Simulation summary

AuMoTi₂(110) (P4/mmm), t_film = 6.8 Å
functional: DFT-PBEsol
γ_surf: 2.14 J/m²

La₃O₂Sn (I4/mmm), neutral lanthanum monovacancy (V_La) (4-fold site), supercell size: 30 atoms, reference: pure elements
functional: PET-OMat-S (machine-learned potential)
E_form: -0.03 eV